Task: estimate the PET-MAD-S 1.6 (machine-learned potential) result for hexagonal Al3Ti4 (P6_3/m, #176).
Answer: atomic volume 16.4 Å³ per atom

Task: estimate the hybrid DFT (HSE06) result for Pb substituting for Nb in NbRh (P4/mmm) (1 in 16).
Answer: density of electronic states g(E) within roughly 0.4 eV on either side of the Fermi level 0.658 states/eV per atom

Q: What does DFT (PBEsol) give for the point defect Va_Ni⁰ (12-fold site) in orthorhombic Zn2Ni3Y (Cmmm, #65) (36-atom cell)?
A: The density of electronic states g(E) within roughly 0.4 eV on either side of the Fermi level is 0.633 states/eV per atom.

Q: What does OFR2 give for the point defect La_Y in rhombohedral TaYN2 (R-3m, #166) (1 in 7) (remark: doubtful: it includes the strain energy of another functional's geometry)?
A: The ΔE_sub is 1.05 eV.

Q: What does DFT (r2SCAN) give for the point defect Cl_S in stannite ZnCu2SiS4 (I-42m, #121) (1 in 16) (remark: doubtful)?
A: The ΔE_sub is 2.03 eV.

Task: estimate the B3LYP result for the point defect Pt_Ti in anatase (TiO2) (1 in 10).
Answer: theoretical largest eigenvalue gap in the neighborhood of the Fermi level 3.534 eV and theoretical highest occupied to lowest unoccupied eigenvalue gap 3.534 eV
When undoped TiO2 (anatase, I41/amd) is measured, the band gap is 3.2 eV (bulk).

Q: What does DFT (r2SCAN) give for the point defect La_Nb in monoclinic NbKO3 (Pm, #6) (1 in 6)?
A: The theoretical largest eigenvalue gap in the neighborhood of the Fermi level is 2.388 eV and the theoretical highest occupied to lowest unoccupied eigenvalue gap is 0.000 eV.

Q: What does DFT (PBEsol) give for the point defect Ni_Ge in α-quartz GeO2 (1 in 9)?
A: The ΔE_sub is 5.26 eV.

Q: What does hybrid DFT (HSE06) give for a (100)-oriented surface of orthorhombic RbIO2F2 (Pca2_1, #29) (8.4 Å film)?
A: The EA is 1.54 eV.

Q: What does DFT (r2SCAN) give for the point defect Va_Co⁰ in trigonal AlCuCo (P3m1, #156) (27-atom cell)?
A: The density of electronic states g(E) within roughly 0.4 eV on either side of the Fermi level is 0.481 states/eV per atom, the spin polarization around the Fermi energy is -29.61 %, the total magnetic moment per cell is 12.18 μ_B and the largest local spin magnetic moment μ_spin is 1.594 μ_B.

Task: estimate the ωB97X result for the point defect Ta_W in triclinic WK2O3S (P-1, #2) (1 in 4).
Answer: theoretical highest occupied to lowest unoccupied eigenvalue gap 7.504 eV, total magnetic moment per cell 1 μ_B and largest local spin magnetic moment μ_spin 0.377 μ_B

Task: estimate the AM05 result for the point defect Sn_Sb (site 1 of 2) in orthorhombic RbFrSb3 (Fmmm, #69) (1 in 18) (remark: doubtful: it includes the strain energy of another functional's geometry).
Answer: ΔE_sub 0.40 eV

Q: What does HSEsol give for the point defect Pd_Te⁰ in tetragonal Pd5CrTe (P4/mmm, #123) (28-atom cell) (remark: not the ground state)?
A: The total magnetic moment per cell is 14.52 μ_B and the largest local spin magnetic moment μ_spin is 3.598 μ_B.

Task: estimate the DFT (LDA) result for Ti2NbB4 (Immm).
Answer: density of electronic states g(E) within roughly 0.4 eV on either side of the Fermi level 0.331 states/eV per atom

Q: What does PET-OMat-S (machine-learned potential) give for rhombohedral MoWTi2C4 (R3m, #160)?
A: The heat of formation is -0.42 eV/atom.

Task: estimate the MS1 result for a (100)-oriented surface of tetragonal NiPd3 (I4/mmm, #139) (3.8 Å film).
Answer: magnetic moment per atom 0.53 Bohr magnetons per atom